DFT results

Formula  Symmetry  Theory  Formation energy [eV/atom]
Cs3La2SmS6  C2/m  r2SCAN+rVV10  -2.18
Sr2Zn3In  Fmmm  DFT-r2SCAN  -0.33
V2Cr3  I4/mmm  DFT-r2SCAN  0.03
La5AsS5  C2/m  r2SCAN+rVV10  -2.32
Ti2Mn2Ir2GaGe  P-4m2  DFT-r2SCAN  -0.56
Tb2Cu(SO4)2(OH)4  P2_1/c  r2SCAN+U  -2.07
AgNi5Te8  F-43m  DFT-r2SCAN  -0.17
Cu2In3  P-3m1  DFT-r2SCAN  0.01
Mn4GaSe8  F-43m  DFT-r2SCAN  -0.72
CaSc3Ru2  P4/mmm  DFT-r2SCAN  -0.41
Y2Pt3InAl4  P-4m2  DFT-r2SCAN  -1.02
Ti2VAl2  Amm2  DFT-r2SCAN  -0.30
YPt2GaGe  P4/nmm  DFT-r2SCAN  -0.97
C6H4INS2  P212121  r2SCAN+rVV10  0.11
Y2Ta4Zn3C3  C2/c  DFT-r2SCAN  -0.56
NiNb2Te2O10  P-1  r2SCAN+U  -2.04
C16H12BrNO  P-1  r2SCAN+rVV10  -0.08
Rb3La2NdO6  C2/m  DFT-r2SCAN  -2.81
CaMgIn2  Pnma  DFT-r2SCAN  -0.42
Na3TlRh2O6  C2/m  DFT-r2SCAN  -1.29
CsZnSnBr5  C2/c  r2SCAN+rVV10  -1.19
CaSn7  Fm-3m  DFT-r2SCAN  -0.03
C7H10FN3O3S  P-1  r2SCAN+rVV10  -0.47
Cs2Zn2PuTe4  C2/m  r2SCAN+rVV10  -1.02
LaRu2AlC  Cmcm  DFT-r2SCAN  -0.43
ZnScGaO4  R3m  DFT-r2SCAN  -2.58
Rb2W2O3(O2)4·3H2O  P-1  DFT-r2SCAN  -1.36
TiPd14In  P4/mmm  DFT-r2SCAN  -0.30
YFeAl11  C2/m  DFT-r2SCAN  -0.17
Ir2SnP  P2_1/c  DFT-r2SCAN  -0.45
PaPuO4  R-3m  DFT-r2SCAN  -3.87
Na2UTiS4  P2/m  DFT-r2SCAN  -1.67